Computed values

vapor-phase ligand metathesis of MoHCl4 with SiH4 giving MoH2Cl3 and SiH3Cl
functional: CCSD(T)//ωB97X-D3(BJ)
remark: not checked against measurements
reaction enthalpy at 298 K: -41.5 kJ/mol

gas-phase abstraction Mo((CH3)3CN)2Cl2 + H → Mo(CH3C(CH2)(CH3)N)((CH3)3CN)Cl2 + H2
functional: r2SCAN-D4//ωB97X-D3(BJ)
remark: the same calculation in ωB97M-V missed its lab check on transition metals' reaction enthalpies; a species has a lower, rearranged form
reaction enthalpy at 298 K: -21.3 kJ/mol

gas-phase metathesis of Pt(CH3)2(CO)2 with SiH3N(CH3)2 to form Pt(N(CH3)2)(CH3)(CO)2 and SiH3CH3
functional: PBE0-D3(BJ)//ωB97X-D3(BJ)
remark: not checked against measurements
reaction enthalpy at 298 K: 49.7 kJ/mol

gas-phase protolysis Rh(C2H4)2(acac) + HBr → Rh(C2H4)2Br + Hacac, Hacac: acetylacetone (enol), acac: acetylacetonate
functional: PW6B95-D3(BJ)//ωB97X-D3(BJ)
remark: the same calculation in ωB97M-V missed its lab check on transition metals' reaction enthalpies
reaction enthalpy at 298 K: 32.8 kJ/mol